First-principles data

| Crystal | Space group | Functional | N(E$_{F}$) divided by the mean N(E) on the emptier side | Emptier-side mean DOS ⟨N(E)⟩ [per eV per atom] |
|---|---|---|---|---|
| DyScSb | P4/nmm | DFT-r2SCAN | 0.94 | 0.67 |
| Hf$_{3}$Se | Cmcm | DFT-r2SCAN | 0.864 | 0.63 |
| Cu$_{13}$Ga$_{2}$ | C2/m | DFT-r2SCAN | 1.105 | 0.25 |
| FeAl$_{6}$ | Cmcm | DFT-r2SCAN | 0.786 | 0.42 |